Calculated properties

NaH3PNO3 in P63, Cd substituting for Na, 1 in 6 | vdW-DF2 | calculated widest DOS gap near the Fermi level E$_F$ 3.242 eV | calculated HOMO-LUMO gap 0.060 eV
ScNi4As2 in P42/mnm, neutral As vacancy, 28-atom cell | DFT-r2SCAN | average DOS within approximately ±0.4 eV of the Fermi level 0.766 states/eV per atom
tetragonal BiMg$_2$O$_4$ in I4$_1$/amd, Bi$_\text{Mg}^{0}$, 28 atoms per supercell, pure elements as reference | DFT-r2SCAN (remark: doubtful) | formation enthalpy 4.4 eV
tetragonal Ta$_4$N$_5$ in I4/m, P$_\text{N}$ (4-fold site), 1/20 substitution | DFT-r2SCAN | length of lattice vector a 6.977 angstrom | lattice constant c 4.266 angstrom | ⟨d$_{NN}$⟩ (dopant site, 4-fold coordination) 2.306 angstrom | lattice volume change on a per-atom basis 2.878 %
cubic MoW in Fd-3m, (111)-oriented surface, 7.3-Å-thick slab | TM | average DOS within approximately ±0.2 eV of the Fermi level 0.801 states/eV per atom
chalcopyrite GaCuS$_2$, Ru$_\text{Cu}$, 1/10 substitution | DFT-HSE06 | calculated widest DOS gap near the Fermi level E$_F$ 1.728 eV | calculated HOMO-LUMO gap 1.728 eV | net magnetic moment of the simulation cell (spin only) 3 μ_B | maximum site-projected spin moment 2.029 μ_B [experiment: undoped GaCuS2 (chalcopyrite, I-42d): band gap 2.4 eV (direct)]
hexagonal NiMg$_5$ in P-62m, V$_\text{Mg}^{0}$ (next to 10 Mg and 2 Ni), nickel-rich, 36 atoms/cell | MACE-MPA-0 (machine-learned potential) | formation enthalpy 0.6 eV
monoclinic Mo$_2$V$_9$ in C2/m, (110)-oriented surface, 7.9-Å-thick slab | rev-vdW-DF2 (remark: doubtful: it includes the strain energy of another functional's geometry) | γ$_{surf}$ 3.0 J/m2
hexagonal InPd$_6$Sb in P-6m2 | DFT-PBEsol | average DOS within approximately ±0.4 eV of the Fermi level 0.441 states/eV per atom
monoclinic PdSO$_4$ in C2/c | DFT-HSE06 | calculated widest DOS gap near the Fermi level E$_F$ 3.244 eV | calculated HOMO-LUMO gap 3.244 eV
tetragonal AlFe$_2$W in P4/mmm | MS-B86bl (remark: doubtful: it includes the strain energy of another functional's geometry) | formation energy from the elements -0.1 eV/atom
orthorhombic Au$_2$PdHf in Pmmn, (001)-oriented surface, 20.0-Å-thick slab | DFT-HSE06 | average DOS within approximately ±0.2 eV of the Fermi level 0.353 states/eV per atom
Ga7P3As3Sb in Imm2, Sn substituting for As (site 2 of 3), 1 in 6 | DFT-HSE06 | calculated widest DOS gap near the Fermi level E$_F$ 0.743 eV | calculated HOMO-LUMO gap 0.000 eV
Y4N2Te3 in C2/m, (010) surface, 6.1 Å film | DFT-r2SCAN | EA 3.2 eV
monoclinic TaZr$_4$S$_{10}$ in C2/m, sheet, 1 layer thick | rVV10 | calculated E$_{gap}$ 0.0 eV
ZnO in F-43m, Pb substituting for Zn, 1 in 16 | AM05 | calculated widest DOS gap near the Fermi level E$_F$ 1.305 eV | calculated HOMO-LUMO gap 1.305 eV [experiment: undoped ZnO (zinc blende, F-43m): band gap 3.27 eV]
tetragonal Bi$_2$Ca$_2$RbCs in P4mm, Bi$_\text{i}^{0}$, 24 atoms per supercell, pure elements as reference | DFT-PBEsol | formation enthalpy 1.0 eV
BaMg2Au2 in I4/mmm, Ag substituting for Au, 1 in 10 | DFT-PBEsol | average DOS within approximately ±0.4 eV of the Fermi level 0.514 states/eV per atom
KNbO3 in Fd-3m, Rb substituting for K, 1 in 8 | GW (G0W0 from HSE06) | calculated widest DOS gap near the Fermi level E$_F$ 4.505 eV | calculated HOMO-LUMO gap 4.505 eV
tetragonal Co$_2$TaTi in P4/mmm, (110)-oriented surface, 6.0-Å-thick slab | DFT-HSE06 (remark: doubtful: it includes the strain energy of another functional's geometry) | γ$_{surf}$ 2.6 J/m2
monoclinic Sn$_4$SSe$_7$ in Cm | HSE06+D3(BJ) (remark: doubtful: it includes the strain energy of another functional's geometry) | formation energy from the elements -0.5 eV/atom
NiPt$_2$Fe, (100) film, thickness ≈ 9 Å, Mn substituted for the outermost Fe | DFT-HSE06 | calculated E$_{gap}$ 0.0 eV
monoclinic Al$_8$Mn$_4$La in C2/m, Pb$_\text{Al}$ (10-fold site), 1/16 substitution | DFT-r2SCAN (remark: not the ground state) | length of lattice vector a 10.53 angstrom | cell parameter along the b axis 9.054 angstrom | lattice constant c 5.282 angstrom | ⟨d$_{NN}$⟩ (dopant site, 10-fold coordination) 2.895 angstrom | lattice volume change on a per-atom basis 3.249 %
trigonal PbZr$_2$Sr$_3$O$_9$ in P-3m1 | DFT-r2SCAN | calculated E$_{gap}$ 3.8 eV